First-principles data

Formula & Symmetry & Case & Theory & Result \\
\hline
BaCaSe$_{2}$ & P6$_{3}$/mmc & at the lattice parameters of BaCaS$_{2}$ & DFT (PBEsol) & lowest optical phonon at the zone centre (negative if imaginary) 66.47 cm⁻¹; mean electronic relative permittivity 6.252; long-wavelength refractive index (mean over directions) 2.500; birefringence (extraordinary less ordinary index) 0.169 \\
CaSc$_{2}$Ru & P4/mmm & - & PET-OMat-S (machine-learned potential) & formation energy -0.26 eV per atom \\